At the MACE-MPA-0 (machine-learned potential) level, MgScSe2I in I-4m2 (remark: without LO-TO splitting) shows an ω_max(Γ) of 277 cm-1.

According to SevenNet-l3i5 (machine-learned potential), In5PAs4 in R3m (remark: without LO-TO splitting) has an ω_max(Γ) of 311 cm-1.